DFT results

| compound | space group | system | functional | remark | result |
|---|---|---|---|---|---|
| orthorhombic Sr₂AgZn | Amm2, #38 | - | PBEsol | without LO-TO splitting | highest-frequency Γ mode without LO–TO splitting 144 cm-1 |
| hexagonal Pt₂Si₃ | P6₃/mmc, #194 | Na at the Si position (6-fold site), 1 in 18 | HSE06 | - | substitution energy 0.36 eV |
| tetragonal LaRhNiSnSb | P4/nmm, #129 | - | SevenNet-l3i5 (machine-learned potential) | - | minimum optical phonon frequency ω_min at the Γ point (imaginary modes negative) 53.51 cm-1 |
| trigonal Ir₂HgO₆ | P3̄1m, #162 | - | r2SCAN | - | length of lattice vector a 5.285 Å; cell parameter along the c axis 4.723 Å |
| SrAl2S4 | Cccm | Zn substituting for Al, 1 in 12 | r²SCAN+D3(BJ) | - | substitution energy 2.96 eV |
| monoclinic AgCdAlTe₃ | Cm, #8 | Co at the Al position, 1 in 6 | PBEsol | - | substitution energy 1.96 eV |
| monoclinic Ti₇C₂N₅ | C2/m, #12 | P at the N position (site 2 of 3), 20% P | PBEsol | - | N(E) within ~0.4 eV of EF 0.393 states/eV per atom |
| orthorhombic Zr₄Co | Ibam, #72 | (110) face, 10.9 Å film | GAM | doubtful: it includes the strain energy of another functional's geometry | surface energy σ 1.87 J m-2 |
| monoclinic SrAg₄Ge₂ | P2/m, #10 | neutral Ag self-interstitial, 28-atom cell, from the pure elements | r²SCAN+D3(BJ) | doubtful: it includes the strain energy of another functional's geometry | E_form 1.45 eV |
| rhombohedral HgAsP | R3m, #160 | (112̄0) face, 5.2 Å film | HISS+SOC | doubtful: it includes the strain energy of another functional's geometry | surface energy σ 0.34 J m-2 |
| tetragonal ZrPbO₄ | I4₁/a, #88 | (110) face, 5.5 Å film | HSE06 | - | electron affinity (EA) 4.76 eV |
| triclinic NaCuZr₂F₁₁ | P1̄, #2 | - | r2SCAN | - | largest on-site spin moment 0.813 μ_B |